{"compound": "KPtAs", "space_group": "P2_13, #198", "method": "r²SCAN", "density [g/cm³]": 6.86, "energy above competing phases [meV/atom]": -71, "cohesive energy [eV/atom]": 3.79, "states at Fermi level [per eV per atom]": 0.19}
{"compound": "YAlSeO6", "space_group": "P312, #149", "method": "r²SCAN", "density [g/cm³]": 4.86, "energy above competing phases [meV/atom]": 21, "cohesive energy [eV/atom]": 5.39}
{"compound": "Yb2ThS4", "space_group": "I-42d, #122", "method": "r²SCAN", "density [g/cm³]": 7.79, "energy above competing phases [meV/atom]": 50, "cohesive energy [eV/atom]": 5.46}
{"compound": "BPS4", "space_group": "I222, #23", "method": "rev-vdW-DF2", "density [g/cm³]": 2.18, "energy above competing phases [meV/atom]": -11, "measured": "density 1.98 g/cm³ (α, orthorhombic, experimental, not X-ray)"}
{"compound": "TlPbCl3", "space_group": "Cmcm", "method": "r2SCAN+rVV10", "density [g/cm³]": 5.74, "energy above competing phases [meV/atom]": 32, "cohesive energy [eV/atom]": 3.22}
{"compound": "SrSiF6", "space_group": "R-3m, #166", "method": "r²SCAN", "density [g/cm³]": 4.10, "energy above competing phases [meV/atom]": -106, "cohesive energy [eV/atom]": 5.28}
{"compound": "AgAu3Se2", "space_group": "R-3m, #166", "method": "r2SCAN+rVV10", "density [g/cm³]": 9.93, "energy above competing phases [meV/atom]": 105, "cohesive energy [eV/atom]": 3.32}
{"compound": "SbAsSe3", "space_group": "R3m, #160", "method": "r²SCAN", "density [g/cm³]": 5.52, "energy above competing phases [meV/atom]": 58, "cohesive energy [eV/atom]": 2.76}
{"compound": "RbMg2GaF6", "space_group": "R3m, #160", "method": "r²SCAN", "density [g/cm³]": 4.02, "cohesive energy [eV/atom]": 4.44}
{"compound": "Li2B2Se5", "space_group": "C2/c, #15", "method": "r²SCAN", "density [g/cm³]": 4.27, "energy above competing phases [meV/atom]": -8, "cohesive energy [eV/atom]": 3.74}
{"compound": "BaBeSiO4", "space_group": "Cm, #8", "method": "r²SCAN", "density [g/cm³]": 4.14, "energy above competing phases [meV/atom]": 8, "cohesive energy [eV/atom]": 6.31}
{"compound": "UIr2B2C", "space_group": "I4/mmm", "method": "r²SCAN", "density [g/cm³]": 14.45, "energy above competing phases [meV/atom]": -44, "cohesive energy [eV/atom]": 7.18, "states at Fermi level [per eV per atom]": 0.47}
{"compound": "ZrNI", "space_group": "C2/c, #15", "method": "r2SCAN+rVV10", "density [g/cm³]": 5.20, "energy above competing phases [meV/atom]": -127, "cohesive energy [eV/atom]": 5.74, "measured": "ZrNI (FeOCl type, Pmmn): density 5.31 g/cm³ (X-ray density, X-ray powder diffraction)"}
{"compound": "Ti2CN", "space_group": "R-3m, #166", "method": "r²SCAN", "density [g/cm³]": 5.16, "energy above competing phases [meV/atom]": 1, "cohesive energy [eV/atom]": 6.94, "states at Fermi level [per eV per atom]": 0.33}
{"compound": "GeTe", "space_group": "Pmc21", "method": "r2SCAN+D4", "density [g/cm³]": 5.93, "measured": "GeTe (R3m): density 6.14 g/cm³"}
{"compound": "LiGdIrH6", "space_group": "F-43m", "method": "r²SCAN", "density [g/cm³]": 7.08, "energy above competing phases [meV/atom]": 41, "cohesive energy [eV/atom]": 3.52, "states at Fermi level [per eV per atom]": 0.20}